DFT results

- NaCl-type SnSb: optB88-vdW density of states within about 0.4 eV of the Fermi level 0.479 states/eV per atom
- Ag6InSn (Pmm2): PBE density of states within about 0.4 eV of the Fermi level 0.308 states/eV per atom
- NbMoSe3Te (P3m1), neutral Mo-on-Se antisite (site 2 of 3), under +0.8% of biaxial strain in the (0001) plane (on the ordered crystal's own axes), 24-atom cell: rev-vdW-DF2 density of states within about 0.4 eV of the Fermi level 0.304 states/eV per atom
- TiCrB4 (P6/mmm), Hf substituting for Ti, 1 in 4: WC density of states within about 0.4 eV of the Fermi level 0.480 states/eV per atom, spin polarisation near the Fermi level 47.50 %, net spin moment of the cell 5.905 μB, largest spin moment on one atom 1.445 μB
- InAl2N2P (P3m1), neutral vacant N site (next to 3 Al and 1 In), 24-atom cell: r2SCAN density of states within about 0.4 eV of the Fermi level 0.144 states/eV per atom
- Ni6In2BiSb (P2), neutral vacant Ni site (next to 2 Bi, 3 In, 5 Ni and 1 Sb), 30-atom cell: PBEsol density of states within about 0.4 eV of the Fermi level 0.613 states/eV per atom
- RuAl (P4/mmm), substitutional Ga impurity at the Al site, under -2.4% of biaxial strain in the (001) plane, 1 in 16: PBEsol density of states within about 0.4 eV of the Fermi level 0.704 states/eV per atom
- YF, 2D sheet: PBE (remark: doubtful) density of states within about 0.4 eV of the Fermi level 1.072 states/eV per atom
- Hf2AlTiC4 (Pmmm): PBEsol+SOC density of states within about 0.4 eV of the Fermi level 0.284 states/eV per atom
- PtNiSi2 (P4mm): r²SCAN+rVV10 density of states within about 0.4 eV of the Fermi level 0.229 states/eV per atom
- Ta2N (P-3m1): PW91 density of states within about 0.4 eV of the Fermi level 0.400 states/eV per atom
- ordered Sr1.5Ca1.5Hg2 (Amm2): PBE density of states within about 0.4 eV of the Fermi level 0.841 states/eV per atom
- NbReSi (P31m), substitutional Sb impurity at the Si site (6-fold site), 1 in 9: optB88-vdW density of states within about 0.4 eV of the Fermi level 0.500 states/eV per atom
- ordered BeSiAs1.5P0.5 (Pm), substitutional Ga impurity at the Si site (next to 2 As and 2 P), 1 in 8: PBEsol density of states within about 0.4 eV of the Fermi level 0.115 states/eV per atom
- Hf8N5 (P-4m2), substitutional C impurity at the N site (site 3 of 4), 1 in 10: r2SCAN density of states within about 0.4 eV of the Fermi level 0.412 states/eV per atom
- Ca6Cu3Al19Sn2 (P1), close pair: r2SCAN density of states within about 0.4 eV of the Fermi level 0.250 states/eV per atom
- MoReS2Te2 (Imm2): PBEsol density of states within about 0.4 eV of the Fermi level 0.393 states/eV per atom
- ordered Ta0.6Nb0.4C (R-3m), neutral vacant Nb site, 40-atom cell: PBE density of states within about 0.4 eV of the Fermi level 0.309 states/eV per atom
- NiAl (R-3m): r2SCAN density of states within about 0.4 eV of the Fermi level 0.428 states/eV per atom
- jacutingaite Pt2HgSe3, neutral vacant Pt site (6-fold site), 36-atom cell: r2SCAN density of states within about 0.4 eV of the Fermi level 0.142 states/eV per atom
- TaWN2 (Pmm2), substitutional Hf impurity at the W site, under +1% of biaxial strain in the (010) plane ({11-20} on the underlying hexagonal axes), 12.5% Hf: LDA density of states within about 0.4 eV of the Fermi level 0.344 states/eV per atom
- TiTaMo6 (P4/mmm), substitutional Pb impurity at the Ti site, 1 in 4: PBE density of states within about 0.4 eV of the Fermi level 0.704 states/eV per atom
- V2MoReS8, 2D sheet: PBE (remark: doubtful) density of states within about 0.4 eV of the Fermi level 0.301 states/eV per atom
- RuNiAl2 (Fm-3m), substitutional Mn impurity at the Ni site, 1 in 8: rev-vdW-DF2 density of states within about 0.4 eV of the Fermi level 0.427 states/eV per atom
- LaIrSi3 (I4mm), neutral Ir vacancy, 25-atom cell: r2SCAN density of states within about 0.4 eV of the Fermi level 0.320 states/eV per atom
- HgIn (R-3m): WC density of states within about 0.4 eV of the Fermi level 0.364 states/eV per atom
- Ta3Nb2VC3 (P3m1), substitutional Hf impurity at the Nb site (site 1 of 2), 1 in 8: PBE density of states within about 0.4 eV of the Fermi level 0.443 states/eV per atom
- Hf2TiNb3N6 (P3m1): r2SCAN density of states within about 0.4 eV of the Fermi level 0.296 states/eV per atom
- MnP-type PtSi, substitutional Sn impurity at the Si site, 6.25% Sn: vdW-DF-cx density of states within about 0.4 eV of the Fermi level 0.249 states/eV per atom
- Pt5InSi (P4/mmm), substitutional C impurity at the Si site, 1 in 4: LDA (remark: doubtful) density of states within about 0.4 eV of the Fermi level 0.402 states/eV per atom
- Ba4BiP (Cmcm): PBEsol density of states within about 0.4 eV of the Fermi level 0.618 states/eV per atom
- Si2GeC (P-4m2): PBE density of states within about 0.4 eV of the Fermi level 0.193 states/eV per atom